DFT results

ordered Hf₀.₅Zr₀.₅NbO₄ in I4̄2m, No. 121; GGA-PBEsol; excess enthalpy over a mechanical mixture of P4̄m2 ZrNbO₄ and P4̄m2 HfNbO₄ 0.069 meV/atom